First-principles data

Calculations on the band of the O-H stretch of weakly hydrogen-bonded OH bonded to Si (the lower in wavenumber of 2 such; 2 modes per cell) at the reacting site before the step O-H* + SiMe3(OEt) → O-SiMe2(OEt)* + CH4 on low-cristobalite SiO2(101) (single-silanol coverage: 4.9 nm⁻²) (1.6 nm² per periodic cell) with r2SCAN+rVV10 (remark: such values missed their lab check in r2SCAN+rVV10) yield a harmonic vibrational frequency (intensity-weighted average) of 3696 cm-1 and a ν̃_harm with H replaced by ²H of 2692 cm-1.